Calculated properties

When CoNi2 (space group P-3m1) is calculated with LDA, the magnetic moment is 0.93 μB per atom.
When a CoPd3Ni2(100) slab (space group C2/m) (film 19.2 angstroms in thickness) is calculated with LDA, the magnetic moment is 0.72 μB per atom.
When a (0001)-oriented slab of nickel (roughly 12 Å in thickness, outermost Ni sites occupied by Co) is calculated with r2SCAN, the magnetic moment is 1.12 μB per atom.
We ran PBE on the (11-20) surface of NiFe (space group P-6m2) (6.3 Å film) and found that its magnetic moment is 1.76 μB per atom.